Calculated properties

When CsCl-type CsI (110) (Pm-3m) (6.6 Å film) is calculated with DFT (PBE), the IP is 5.0 eV. Measurements on CsI (Pm-3m) find an ionisation energy of 6.45 eV (photoelectric threshold).
When ordered Cs0.5Rb0.5O (100) (Imm2) (4.2 Å film) is calculated with DFT (PBEsol), the IP is 2.0 eV.
When GeSi5 (100) (Imm2) (7.8 Å film, hydrogen-capped) is calculated with r2SCAN meta-GGA, the IP is 4.8 eV.
When a sheet of GaS (R-3m) (2 layers) is calculated with HSE06 hybrid DFT, the IP is 6.5 eV. Experimentally, GaS (P63/mmc) has an ionisation energy of 6.5 eV.
When AgKS4Sb2 (100) (C2) (6.8 Å film) is calculated with PBE+D4, the IP is 4.9 eV.
We ran DFT (PBE) on AlInMgO4 (11-20) (R3m) (4.9 Å film) and found that its IP is 5.7 eV.
When the (11-20) surface of Y2ScAlO6 (P-6m2) (5.3 Å film) is calculated with DFT-LDA, the IP is 5.2 eV.
When ordered Sn0.5Si0.5O2 (010) (Cmmm) (9.8 Å film) is calculated with DFT (PBE), the IP is 7.0 eV.
When PtSiZr (110) (F-43m) (10.7 Å film) is calculated with DFT-LDA, the IP is 3.8 eV.
We ran DFT (PBE) on the (100) surface of TiBrCl (P4/nmm) (11.5 Å film) and found that its IP is 4.4 eV.
We ran r2SCAN meta-GGA on BaBiLi (11-20) (P-6m2) (7.3 Å film) and found that its IP is 3.1 eV.
When a 2D form of Ga3In3S3Se2Te is calculated with DFT (PBE) (remark: doubtful), the IP is 5.7 eV.
We ran DFT-LDA on ordered Mg0.5Cd0.5S (11-20) (P3m1) (6.1 Å film) and found that its IP is 6.3 eV.
When a 2D form of ordered Al0.5Ga0.5Cl3 (C2) (1 layer) is calculated with PBE+D3(BJ), the IP is 7.9 eV.
We ran DFT (PBE) on a (100) slab of AsGa2InP2 (about 8 Å thick (on the ordered crystal's own axes), with N for the outermost As) and found that its IP is 5.2 eV.
When monoclinic O2Zr (010) (P21/c) (5.2 Å film) is calculated with DFT-LDA, the IP is 4.0 eV.
When CoLiO2 (11-20) (P63mc) (5.7 Å film) is calculated with revTPSS, the IP is 4.7 eV.
When a sheet of Ga2SeS (R3m) (3 layers) is calculated with rev-vdW-DF2 (remark: doubtful), the IP is 5.2 eV.
When ordered Cs0.5Rb0.5F (11-20) (R-3m) (4.2 Å film) is calculated with WC, the IP is 5.1 eV.
When a 2D form of CdPSe3 (R-3) (2 layers) is calculated with r2SCAN+D3(BJ), the IP is 5.9 eV.
When tellurium on the bromine site (TeBr) in a sheet of Br3F3Sc2 (1 in 12) is calculated with r2SCAN+rVV10 (remark: doubtful), the IP is 5.5 eV.
We ran r2SCAN+D3(BJ) on a 2D form of ordered Sn0.5Ge0.5S0.5Se1.5 (Cm) (2 layers) (remark: doubtful) and found that its IP is 6.3 eV.
We ran rSCAN on the (010) surface of AlGaAs2 (Cm) (4.0 Å film) and found that its IP is 5.9 eV.
We ran DFT (PBE) on ordered Al0.5In0.5N (11-20) (R3m) (8.2 Å film) and found that its IP is 5.1 eV.